{"compound": "ordered Sn0.5Si0.5O2", "space_group": "No. 113", "system": "(100)-oriented surface, 8.9 Å thick film", "method": "PBEsol", "electron affinity χ [eV]": 5.70}
{"compound": "wurtzite MgSe", "space_group": "P63mc", "system": "(11-20) surface, 4.2 Å film", "method": "PBE+D3(BJ)", "electron affinity χ [eV]": 3.21}
{"compound": "ordered VOCl0.5Br0.5", "space_group": "No. 25", "system": "2D sheet, 2-layer-thick film", "method": "LDA+U", "remark": "doubtful", "electron affinity χ [eV]": 4.98}
{"compound": "WSTe", "space_group": "No. 186", "system": "2D sheet, 1L", "method": "optB88-vdW", "remark": "doubtful", "electron affinity χ [eV]": 3.10}
{"compound": "Li2CaSiO4", "space_group": "I-42m", "system": "(100) surface, 7.5 Å film", "method": "BLYP+D3(BJ)", "electron affinity χ [eV]": 2.92}
{"compound": "InAl2AsSb2", "space_group": "No. 156", "system": "(11-20)-oriented surface, 8.7 Å thick film", "method": "LDA", "electron affinity χ [eV]": 4.05}
{"compound": "α-PbO2-type GeO2", "space_group": "Pbcn", "system": "(100) surface, 6.5 Å film", "method": "HSE06@PBE", "electron affinity χ [eV]": 6.19}
{"compound": "ZrPt2Se3Te3", "space_group": "No. 8", "system": "2D sheet, 1L", "method": "rev-vdW-DF2", "remark": "doubtful", "electron affinity χ [eV]": 4.62}
{"compound": "In2TeS", "space_group": "Pmn21", "system": "(100) surface, 8.4 Å film", "method": "PBE0@PBE", "electron affinity χ [eV]": 3.97}
{"compound": "1T-HfS2", "space_group": "No. 164", "system": "2D sheet, 3-layer-thick film", "method": "PBEsol", "electron affinity χ [eV]": 5.33}
{"compound": "hexagonal-diamond Ge", "space_group": "P63/mmc", "system": "(10-11) surface, 7.8 Å film, hydrogen-capped", "method": "LDA", "electron affinity χ [eV]": 3.37}
{"compound": "ZnSiN2", "space_group": "R3m", "system": "(11-20) surface, 7.7 Å film", "method": "HSE06@PBE", "electron affinity χ [eV]": 3.99}
{"compound": "BiSbSe2Te", "space_group": "No. 10", "system": "2D sheet, 2-layer-thick film", "method": "HSE06@PBE", "electron affinity χ [eV]": 4.54}
{"compound": "ordered GeTe0.5Se0.5", "system": "2D sheet", "method": "LDA", "electron affinity χ [eV]": 3.54}
{"compound": "AlAs", "system": "(110)-oriented film, ≈10 Å thick, As → Sb substitution at the outermost As sites", "method": "HSE06+D3(BJ)", "electron affinity χ [eV]": 4.31}
{"compound": "ordered Mg0.5Cd0.5Se", "space_group": "No. 122", "system": "(110)-oriented surface, 4.2 Å thick film", "method": "PBE+D3(BJ)", "electron affinity χ [eV]": 3.39}